Computed values

Task: estimate the r²SCAN result for a Ge dangling bond (backed by two O and one Ge) with added F near the interface of GeO2 on Ge(001) (model 2) (within non-crystalline GeO₂, 1.2 Å from interface no. 1) (remark: one site in one model; shallow levels aren't counted; a lower structure may be missing).
Answer: most stable charge state over the full Ge bandgap 0.00 e

Q: What does r²SCAN give for a complex of chlorine with a Ge dangling bond (back-bonded to 2 Ge + 1 O) in the near-interface region of Al₂O₃ on Ge(001) (0.8 Å beneath the top (001) surface of Ge in contact with Al₂O₃, interface 1) (remark: one site in one model; shallow levels aren't counted; a lower structure may be missing)?
A: The most stable charge state over the full Ge bandgap is 0.00 e.

Q: What does HSE06 give for a Si dangling bond (backed by two O and one Ge) near the interface of SiO2 on Ge(001) (within non-crystalline SiO₂, 1.1 Å from interface no. 2) (remark: one site in one model; shallow levels aren't counted)?
A: The most stable charge state over the full Ge bandgap is 1 e.

Q: What does r²SCAN give for a complex of hydrogen with a Ge dangling bond (back-bonded to 2 Ge + 1 O) in the near-interface region of HfO₂ on Ge(001) (0.3 Å from the bottom HfO₂/Ge(001) interface (interface 2), on the Ge side) (remark: one site in one model; shallow levels aren't counted; a lower structure may be missing)?
A: The most stable charge state over the full Ge bandgap is 0.00 e.

Task: estimate the HSE06 result for interstitial H near the interface of pseudomorphic Ge on Si(001) (2.7 Å into the Si from interface 1, bonded to 1 Ge + 1 Si at charge +1, bonded to 1 Si at charge -1) (remark: one site in one model; shallow levels aren't counted).
Answer: most stable charge state over the full Ge bandgap -1 e